Within OFR2, Al₃In₃N₃P₂Sb [Pmm2] is found to have a volume per atom of 18.2 Å³/atom. CuGa₂Te₄ [I4̄2m] (initialized in the I4̄2m phase) was studied in DFT (r2SCAN), where its ΔEf equals -0.31 eV/atom.